Simulation summary

compound & space group & case & functional & remark & surface energy [J/m2] \\
\hline
B$_{14}$As$_3$P$_{11}$ & No. 160 & (0001) slab & r2SCAN+rVV10 & may be polar & 2.56 \\
Ba5Sn2O9 & C2 & (10-1) surface & DFT (r2SCAN) & perhaps lowered by a distortion & 0.67 \\
ZnIn2SnSb4 & I-42m & (112) surface & r2SCAN+rVV10 & may be polar & 0.70 \\
K$_3$NaRu$_2$O$_8$ & No. 15 & (001) slab & DFT (r2SCAN) & - & 0.36 \\
Co$_5$Ni$_2$ & No. 12 & (111) slab & DFT (r2SCAN) & - & 2.61 \\
ordered Ta$_{0.8}$Nb$_{0.2}$Re & No. 166 & (10$\bar{1}$0) slab & DFT (r2SCAN) & - & 3.61 \\
Cu$_3$Al$_2$W$_2$O$_{12}$ & No. 201 & (110) slab & r2SCAN+U & may be polar & 1.61 \\
RhIrP & No. 129 & (101) slab & DFT (r2SCAN) & - & 1.87 \\
LiAlTi$_2$O$_6$ & No. 146 & (10$\bar{1}$1) slab & DFT (r2SCAN) & - & 1.53 \\
Al$_2$CO & No. 122 & (111) slab & DFT (r2SCAN) & may be polar & 2.34 \\
In$_3$AsTe$_3$ & No. 8 & (310) slab & r2SCAN+rVV10 & - & 0.53 \\
LaB3O6 & C2/c & (001) surface & DFT (r2SCAN) & - & 0.50 \\